* willemite-II silicon nitride: PBE (remark: doubtful: it includes the strain energy of another functional's geometry) energy relative to the P63/m structure 99.73 meV/atom